First-principles data

trigonal PtCu₂Br₆ [P3̄1m]
functional: r2SCAN+rVV10
volume per atom: 23 Å^3/atom

orthorhombic GaInSiS₄ [I222]
functional: r2SCAN
volume per atom: 26 Å^3/atom

monoclinic Ag₄Y₄O₉ [Cm]
functional: r2SCAN
volume per atom: 15 Å^3/atom

monoclinic YPbCl₅ [P2₁/c]
functional: r2SCAN+rVV10
volume per atom: 27 Å^3/atom